PBEsol on HSE06 geometries gives a substitutional beryllium impurity next to a substitutional magnesium impurity in carbon (Fd3̄m, no. 227) (charge -1, spin 1/2, about Cs symmetry, nucleus: Mg with 1 Be at 1.91 Å and 8 C at 1.94 to 2.57 Å, part of the defect, 2.01 Å from the atom with the most spin) (remark: the isotropic part lacks core polarization) a ²⁵Mg isotropic hyperfine coupling constant of 3.67 MHz and a b(²⁵Mg) = (A∥ − a)/2 of -3.11 MHz. HSE06 hybrid DFT gives boron substituting for magnesium next to boron substituting for magnesium in magnesium monoxide (charge -1, spin 1/2, about C2v symmetry, nucleus: Mg with 6 O at 2.03 to 2.18 Å, 2.67 Å from the atom with the most spin, mean of 4 alike) (remark: the isotropic part lacks core polarization) a ²⁵Mg isotropic hyperfine coupling constant of 0.97 MHz and a b(²⁵Mg) = (A∥ − a)/2 of 0.11 MHz.